Simulation summary

According to r2SCAN, a Zn atom (bonded to 4 O; to 5 O without the defect; 3.45 Å from the defect) at an O vacancy (charge +2; the missing O was bonded to 1 In, 1 Ga and 1 Zn; nearest metals Zn at 2.3 Å, Zn at 2.8 Å, Ga at 3.0 Å, Ga at 3.0 Å and In at 3.2 Å) in a-InGaZnO4 model prepared by cooling at 3 K/ps (remark: not checked against measurements; a learned potential made the glass; without the cell's charged background, about 0.2 eV higher per unit of positive charge; with the core hole its sign may differ) has an initial-state contribution to the Zn 1s binding energy shift from the average over Zn atoms in the defect-free film of -0.25 eV and a Zn 1s binding energy shift in the initial-state approximation, relative to the same atom without the defect of -0.16 eV.